Computed values

Formula	Case	Functional	Remark	Result
cyclo[C(CH3)(NCH3)N(CH3)Si]* → SiC(CH3)(NCH3)2* on Co(0001)	-	rev-vdW-DF2	not checked against measurements	ΔE of reaction with adsorbates at infinite separation 0.44 eV
the reaction CH3CH2C* → CH3CHC* + H* on Al/Cu-terminated η2-CuAl(001) (axes b < c < a)	-	r2SCAN+rVV10//rev-vdW-DF2	not checked against measurements	ΔE of reaction with adsorbates at infinite separation 0.65 eV
reaction Al(C2H5)3Cl* + TiCpCl2* → Ti(C2H5)CpCl2* + Al(C2H5)2Cl* on Al-terminated Al3Ti(110)	-	rev-vdW-DF2	this method puts whole depositions too far uphill; a bond is so stretched that an adsorbate may be little more than its pieces	ΔE of reaction with adsorbates at infinite separation 0.33 eV
amorphous AlN network	reaction Al-N + H2S → Al-SH + H-N of one molecule with one Al-N bond, at one 1.81 Å bond picked for a low transition state and for a low product, with the attacked Al bonded to 4 N, and the leaving N to 4 Al at angles of 86°, 109° and 126° to the bond	rev-vdW-DF2 on r2SCAN+rVV10 geometries	the same calculation in r2SCAN+rVV10 missed its lab check on reaction energies; a learned potential made the glass; other bonds change too; the search is unsure in glasses with a metal; the attacked bond doesn't fully break	reaction energy ΔE referenced to the isolated molecule and the bare glass, negative if favorable 0.37 eV
hydrogen loss from adsorbed CH3CH2OH (CH3CH2OH* → CH3CH2O* + H*) on the Rh(111) slab carrying 1.9 preadsorbed C5H4Me groups per nm²	1.57 nm² cell	r2SCAN+rVV10//rev-vdW-DF2	not checked against measurements; the slab's lower magnetic state isn't used	ΔE of reaction with adsorbates at infinite separation -0.28 eV
ZrBr4* → ZrBr3* + Br* on D0₂₃-ZrAl3(110), Al-terminated	-	r2SCAN+rVV10//rev-vdW-DF2	this method puts whole depositions too far uphill	ΔE of reaction with adsorbates at infinite separation 0.40 eV
β-Si3N4(0001) with OH and NH coverages of 6.0 and 6.0 nm⁻²	etch step (*N)2SiF2 + HF(g) + H2O(g) → (*N)SiF3 + *NH + H2O(g) (HF breaking the Si-N back bond, with H2O as the proton's relay; once the site has reacted with 1 HF; the site also has a dative bond to *NH2), 1.50 nm² cell	HSE06-D3(BJ)//r2SCAN+rVV10	not checked against measurements; other bonds change too; the surface is metastable, as it has a lower form	net energy change from separated reactants to separated products at the best site located -1.58 eV
SiH2Br2_ads → SiHBr2_ads + H_ads on silicon-terminated Mo5Si3(110)	-	RPBE//rev-vdW-DF2	not checked against measurements	ΔE of reaction with adsorbates at infinite separation -0.80 eV
hydroxylated α-quartz SiO2(0001) with 9.7 geminal silanols per nm²	etch step (*O)SiF3 + HF(g) + NH3(g) → *OH + NH3(g) + SiF4(g) (HF breaking the last Si-O back bond, with NH3 as the proton's relay; once the site has reacted with 1 HF), 1.44 nm² cell	ωB97M-V//r2SCAN+rVV10	not checked against measurements	energy of reaction between the separated reactants and the separated products -0.17 eV; reaction energy to the adsorbed products, referenced to the separated reactants, excluding desorption -1.31 eV; desorption energy of the two gaseous products together 1.14 eV
the reaction HCOOH* → CHOH* + O* on Ru(10-15) precovered with 5.9 C2H5 per nm²	1.35 nm² cell	RPBE//rev-vdW-DF2	not checked against measurements; the layer rearranges into a higher form than its reference, and a lower one may exist; the layer rearranges into a lower form than its reference; the layer has a lower arrangement that the search missed; the search may have missed a lower arrangement of the layer	ΔE of reaction with adsorbates at infinite separation -0.50 eV
amorphous SnO2 network	reaction Sn-O + CH3OH → Sn-OCH3 + H-O of one molecule with one Sn-O bond, mean over 3 typical bonds	rev-vdW-DF2 on r2SCAN+rVV10 geometries	the same calculation in r2SCAN+rVV10 missed its lab check on reaction energies; a learned potential made the glass; the search is unsure in glasses with a metal; many such bonds gave no path; at some sites the attacked bond doesn't fully break; at some sites it includes a lasting rearrangement of the glass	reaction energy ΔE referenced to the isolated molecule and the bare glass, negative if favorable 3.33 eV
transfer of the CH3C(O)CHC(CH2)O ligand from adsorbed Ir(CH3C(O)CHC(CH2)O) to the Ir(100) surface, giving Ir* and CH3C(O)CHC(CH2)O*	-	RPBE//rev-vdW-DF2	this method puts whole depositions too far uphill	ΔE of reaction with adsorbates at infinite separation 0.24 eV
iodine transfer to the surface (SiH2I2* → SiH2I* + I*) on Si-terminated NbSi2(10-12) with an initial Si adatom density of 13.7 nm⁻²	1.53 nm² cell	optB88-vdW//rev-vdW-DF2	not checked against measurements; the surface itself rearranges; the layer has a lower arrangement that the search missed	ΔE of reaction with adsorbates at infinite separation -1.22 eV
SiHCH3* → CH3* + SiH* on the Sc/Si-terminated ScSi(010) surface (lattice parameters c < a < b)	-	RPBE//rev-vdW-DF2	not checked against measurements	ΔE of reaction with adsorbates at infinite separation -0.34 eV
hydroxylated monoclinic HfO2(-111), with 2.3 terminal OH and 2.3 bridging OH per nm²	reaction O-H* + O-AlMe2* → (O)2AlMe* + CH4 (later ligand exchange; following O-H* + AlMe3 → O-AlMe2* + CH4; the grafted Al is bonded to one O and one OH of the surface), 1.31 nm² cell	RPBE//r2SCAN+rVV10	not checked against measurements	energy of the separated products relative to the initial state -0.11 eV; ΔE_rxn to the separated products at the best site found -0.51 eV; reaction energy to the adsorbed products, before desorption -0.04 eV; energy change on desorption of the product molecule (adsorbed → gas) -0.07 eV
the reaction cyclo[C(CH2CH3)CH2CH2CHCH]* → EtCpH* + H* on Al-terminated NiAl(100)	EtCpH: 1-ethylcyclopentadiene	RPBE//rev-vdW-DF2	not checked against measurements	ΔE of reaction with adsorbates at infinite separation -0.38 eV
the reaction iPr-amd* → CH3CH(CH3)NC(CH2)NCH(CH3)CH3* + H* on Co/Si-terminated CoSi2(110)	iPr-amd: N,N'-diisopropylacetamidinate	rev-vdW-DF2	not checked against measurements	ΔE of reaction with adsorbates at infinite separation 0.39 eV
amorphous LaAlO3 network	reaction La-O + HBr → La-Br + H-O of one molecule with one La-O bond, lowest found in a search over such bonds	PBE0-D3(BJ) on r2SCAN+rVV10 geometries	the same calculation in r2SCAN+rVV10 missed its lab check on reaction energies; a learned potential made the glass; the search is unsure in glasses with a metal; the attacked bond doesn't fully break	reaction energy ΔE referenced to the isolated molecule and the bare glass, negative if favorable -1.62 eV
reaction Ni(tmeda)* → Ni* + tmeda* on Ni/Si-terminated NiSi(010) (axes b < a < c)	tmeda: tetramethylethylenediamine	r2SCAN+rVV10//rev-vdW-DF2	this method puts whole depositions too far uphill	ΔE of reaction with adsorbates at infinite separation 0.31 eV
amorphous Hf2Si2O5N2 network	reaction Si-O + NH3 → Si-NH2 + H-O of one molecule with one Si-O bond, at one 1.61 Å bond picked for a low transition state, with the attacked Si bonded to 3 O and 1 N, and the leaving O to 1 Si and 1 Hf at an angle of 166° to the bond	PBE0-D3(BJ) on r2SCAN+rVV10 geometries	the same calculation in r2SCAN+rVV10 missed its lab check on reaction energies; a learned potential made the glass; other bonds change too; the search is unsure in glasses with a metal; the attacked bond doesn't fully break	reaction energy ΔE referenced to the isolated molecule and the bare glass, negative if favorable 0.31 eV
reaction Ti(NH3)CpCl* → Ti(NH3)(Cp)* + Cl* on N/Ti-terminated TiN(100)	-	rev-vdW-DF2	this method puts whole depositions too far uphill	ΔE of reaction with adsorbates at infinite separation 0.82 eV
reaction SiH3CH3* → CH3* + SiH3* on Ru/Si-terminated CsCl-type RuSi(110) precovered with 8.2 CH3 per nm²	0.97 nm² cell	rev-vdW-DF2	not checked against measurements; the surface itself rearranges; the layer rearranges into a higher form than its reference, and a lower one may exist	ΔE of reaction with adsorbates at infinite separation 1.27 eV
bare NiO(100)	etch step *OH + *OH → *O + H2O(g) (H2O forming from OH and a neighbouring OH; once the site has reacted with 2 HBr), 1.38 nm² cell	RPBE//r2SCAN+rVV10	not checked against measurements; no Hubbard U; the initial surface may have a lower form	reaction energy to the adsorbed products, before desorption 0.71 eV
Mo(NH3)P(PF3)4* → Mo(NH3)P(PF3)3* + PF3* on the Mo/N-terminated β-Mo2N(001) surface	-	r2SCAN+rVV10//rev-vdW-DF2	this method puts whole depositions too far uphill	ΔE of reaction with adsorbates at infinite separation -0.93 eV